{"formula": "monoclinic LaP3O9", "sg": "P2_1/c, #14", "xc": "a learned potential, harmonic, on a structure that the potential relaxed and DFT didn't", "lowest optical phonon at Γ (negative if imaginary) by a learned potential [cm⁻¹]": 30, "highest phonon at Γ without the LO shift by a learned potential [cm⁻¹]": 1371, "lowest phonon among the waves that double the cell (negative if imaginary) by a learned potential [cm⁻¹]": 12, "most imaginary phonon (negative, or 0 if there is none) by a learned potential [cm⁻¹]": 0, "top of the phonon spectrum by a learned potential [cm⁻¹]": 1372, "mean phonon frequency by a learned potential [cm⁻¹]": 529}
{"formula": "rhombohedral PtCuBe4", "sg": "R3m, #160", "xc": "PET-MAD, harmonic (on a structure that the potential relaxed and DFT didn't)", "lowest optical phonon at Γ (negative if imaginary) by a learned potential [cm⁻¹]": 149, "highest phonon at Γ without the LO shift by a learned potential [cm⁻¹]": 782, "lowest phonon among the waves that double the cell (negative if imaginary) by a learned potential [cm⁻¹]": 76, "most imaginary phonon (negative, or 0 if there is none) by a learned potential [cm⁻¹]": 0, "top of the phonon spectrum by a learned potential [cm⁻¹]": 782, "mean phonon frequency by a learned potential [cm⁻¹]": 340}
{"formula": "orthorhombic Na2SrSnSe4", "sg": "Fmm2, #42", "xc": "a learned potential, harmonic, on a structure that the potential relaxed and DFT didn't", "lowest optical phonon at Γ (negative if imaginary) by a learned potential [cm⁻¹]": 55, "highest phonon at Γ without the LO shift by a learned potential [cm⁻¹]": 247, "lowest phonon among the waves that double the cell (negative if imaginary) by a learned potential [cm⁻¹]": -13, "most imaginary phonon (negative, or 0 if there is none) by a learned potential [cm⁻¹]": -13, "top of the phonon spectrum by a learned potential [cm⁻¹]": 266}
{"formula": "orthorhombic Na2PtTe", "sg": "Cmcm, #63", "case": "element: Na", "xc": "PET-OMAD, harmonic (on a structure that the potential relaxed and DFT didn't)", "lowest optical phonon at Γ (negative if imaginary) by a learned potential [cm⁻¹]": 61, "highest phonon at Γ without the LO shift by a learned potential [cm⁻¹]": 215, "lowest phonon among the waves that double the cell (negative if imaginary) by a learned potential [cm⁻¹]": 25, "most imaginary phonon (negative, or 0 if there is none) by a learned potential [cm⁻¹]": 0, "top of the phonon spectrum by a learned potential [cm⁻¹]": 218, "mean phonon frequency by a learned potential [cm⁻¹]": 121}
{"formula": "CsNaSe", "sg": "P4/nmm", "case": "element: Cs", "xc": "PET-MAD, harmonic (on a structure that the potential relaxed and DFT didn't)", "lowest optical phonon at Γ (negative if imaginary) by a learned potential [cm⁻¹]": 50, "highest phonon at Γ without the LO shift by a learned potential [cm⁻¹]": 193, "lowest phonon among the waves that double the cell (negative if imaginary) by a learned potential [cm⁻¹]": 24, "most imaginary phonon (negative, or 0 if there is none) by a learned potential [cm⁻¹]": 0, "top of the phonon spectrum by a learned potential [cm⁻¹]": 213, "mean phonon frequency by a learned potential [cm⁻¹]": 103}
{"formula": "BaB2Te4", "sg": "I422", "case": "element: Ba", "xc": "PET-OMAD, harmonic (on a structure that the potential relaxed and DFT didn't)", "lowest optical phonon at Γ (negative if imaginary) by a learned potential [cm⁻¹]": 24, "highest phonon at Γ without the LO shift by a learned potential [cm⁻¹]": 625, "lowest phonon among the waves that double the cell (negative if imaginary) by a learned potential [cm⁻¹]": 21, "most imaginary phonon (negative, or 0 if there is none) by a learned potential [cm⁻¹]": 0, "top of the phonon spectrum by a learned potential [cm⁻¹]": 629, "mean phonon frequency by a learned potential [cm⁻¹]": 214}
{"formula": "hexagonal YNiIr3Zn", "sg": "P-6m2, #187", "case": "element: Y", "xc": "a learned potential, harmonic, on a structure that the potential relaxed and DFT didn't", "lowest optical phonon at Γ (negative if imaginary) by a learned potential [cm⁻¹]": 45, "highest phonon at Γ without the LO shift by a learned potential [cm⁻¹]": 310, "lowest phonon among the waves that double the cell (negative if imaginary) by a learned potential [cm⁻¹]": -26, "most imaginary phonon (negative, or 0 if there is none) by a learned potential [cm⁻¹]": -26, "top of the phonon spectrum by a learned potential [cm⁻¹]": 320}
{"formula": "monoclinic IrZn", "sg": "C2/m, #12", "case": "element: Zn", "xc": "PET-OMAD, harmonic (on a structure that the potential relaxed and DFT didn't)", "lowest optical phonon at Γ (negative if imaginary) by a learned potential [cm⁻¹]": 94, "highest phonon at Γ without the LO shift by a learned potential [cm⁻¹]": 240, "lowest phonon among the waves that double the cell (negative if imaginary) by a learned potential [cm⁻¹]": 59, "most imaginary phonon (negative, or 0 if there is none) by a learned potential [cm⁻¹]": 0, "top of the phonon spectrum by a learned potential [cm⁻¹]": 240, "mean phonon frequency by a learned potential [cm⁻¹]": 150}
{"formula": "tetragonal Lu2GaPb5", "sg": "P4/mmm, #123", "case": "element: Lu", "xc": "a learned potential, harmonic, on a structure that the potential relaxed and DFT didn't", "lowest optical phonon at Γ (negative if imaginary) by a learned potential [cm⁻¹]": 28, "highest phonon at Γ without the LO shift by a learned potential [cm⁻¹]": 108, "lowest phonon among the waves that double the cell (negative if imaginary) by a learned potential [cm⁻¹]": -25, "most imaginary phonon (negative, or 0 if there is none) by a learned potential [cm⁻¹]": -25, "top of the phonon spectrum by a learned potential [cm⁻¹]": 115}
{"formula": "cubic GdTa3H8", "sg": "Pm-3m, #221", "case": "element: H", "xc": "a learned potential, harmonic, on a structure that the potential relaxed and DFT didn't", "lowest optical phonon at Γ (negative if imaginary) by a learned potential [cm⁻¹]": 107, "highest phonon at Γ without the LO shift by a learned potential [cm⁻¹]": 1389, "lowest phonon among the waves that double the cell (negative if imaginary) by a learned potential [cm⁻¹]": 70, "most imaginary phonon (negative, or 0 if there is none) by a learned potential [cm⁻¹]": 0, "top of the phonon spectrum by a learned potential [cm⁻¹]": 1437, "mean phonon frequency by a learned potential [cm⁻¹]": 865}
{"formula": "K4CuO2I", "sg": "Ama2", "xc": "a learned potential, harmonic, on a structure that the potential relaxed and DFT didn't", "lowest optical phonon at Γ (negative if imaginary) by a learned potential [cm⁻¹]": 26, "highest phonon at Γ without the LO shift by a learned potential [cm⁻¹]": 637, "lowest phonon among the waves that double the cell (negative if imaginary) by a learned potential [cm⁻¹]": -4, "top of the phonon spectrum by a learned potential [cm⁻¹]": 664}
{"formula": "orthorhombic K2MoTeO6", "sg": "Cmc2_1, #36", "xc": "a learned potential, harmonic, on a structure that the potential relaxed and DFT didn't", "lowest optical phonon at Γ (negative if imaginary) by a learned potential [cm⁻¹]": -100, "highest phonon at Γ without the LO shift by a learned potential [cm⁻¹]": 902, "lowest phonon among the waves that double the cell (negative if imaginary) by a learned potential [cm⁻¹]": -101, "most imaginary phonon (negative, or 0 if there is none) by a learned potential [cm⁻¹]": -101, "top of the phonon spectrum by a learned potential [cm⁻¹]": 905}
{"formula": "Ti2AlC MAX phase", "xc": "a learned potential, harmonic, on a structure that the potential relaxed and DFT didn't", "lowest optical phonon at Γ (negative if imaginary) by a learned potential [cm⁻¹]": 100, "highest phonon at Γ without the LO shift by a learned potential [cm⁻¹]": 661, "lowest phonon among the waves that double the cell (negative if imaginary) by a learned potential [cm⁻¹]": 64, "most imaginary phonon (negative, or 0 if there is none) by a learned potential [cm⁻¹]": 0, "top of the phonon spectrum by a learned potential [cm⁻¹]": 690, "mean phonon frequency by a learned potential [cm⁻¹]": 354}
{"formula": "tetragonal ThBiPo", "sg": "P4/nmm, #129", "xc": "PET-MAD, harmonic, on a structure that the potential relaxed and DFT didn't", "lowest optical phonon at Γ (negative if imaginary) by a learned potential [cm⁻¹]": 50, "highest phonon at Γ without the LO shift by a learned potential [cm⁻¹]": 122, "lowest phonon among the waves that double the cell (negative if imaginary) by a learned potential [cm⁻¹]": 26, "most imaginary phonon (negative, or 0 if there is none) by a learned potential [cm⁻¹]": 0, "top of the phonon spectrum by a learned potential [cm⁻¹]": 129, "mean phonon frequency by a learned potential [cm⁻¹]": 83}
{"formula": "trigonal K4Na5Li3S6O24", "sg": "P3, #143", "xc": "a learned potential, harmonic, on a structure that the potential relaxed and DFT didn't", "lowest optical phonon at Γ (negative if imaginary) by a learned potential [cm⁻¹]": 42, "highest phonon at Γ without the LO shift by a learned potential [cm⁻¹]": 1243, "lowest phonon among the waves that double the cell (negative if imaginary) by a learned potential [cm⁻¹]": 16, "most imaginary phonon (negative, or 0 if there is none) by a learned potential [cm⁻¹]": 0, "top of the phonon spectrum by a learned potential [cm⁻¹]": 1281, "mean phonon frequency by a learned potential [cm⁻¹]": 438}
{"formula": "orthorhombic LiBF4", "sg": "Cmcm, #63", "xc": "a learned potential, harmonic, on a structure that the potential relaxed and DFT didn't", "lowest optical phonon at Γ (negative if imaginary) by a learned potential [cm⁻¹]": 50, "highest phonon at Γ without the LO shift by a learned potential [cm⁻¹]": 1141, "lowest phonon among the waves that double the cell (negative if imaginary) by a learned potential [cm⁻¹]": 46, "top of the phonon spectrum by a learned potential [cm⁻¹]": 1259, "mean phonon frequency by a learned potential [cm⁻¹]": 449, "ratio of the lowest phonon gap's upper edge to its lower (1 if there is no gap) by a learned potential": 1.14}